Computed values

TiNiSi2 (P4/nmm) | DFT (r2SCAN) | E_form: -0.58 eV atom⁻¹
W3MoSe4Te4 (P-6m2, No. 187), neutral Mo-on-W antisite (next to 3 Se and 3 Te), supercell size: 48 atoms, reference: pure elements | r2SCAN+rVV10 | ΔEf: -0.58 eV
TaIrCoAl (P4mm, No. 99), neutral Co-on-Ta antisite, supercell size: 32 atoms, reference: pure elements | r2SCAN+rVV10 | ΔEf: 0.91 eV
SnGe3O8 (C2), B substituting for Ge (site 2 of 2), 1 in 6 | PBEsol+SOC | total magnetic moment per cell: 1 μ_B | maximum local spin moment: 0.338 μ_B | maximum on-site orbital magnetic moment (absolute value): 0.001 μ_B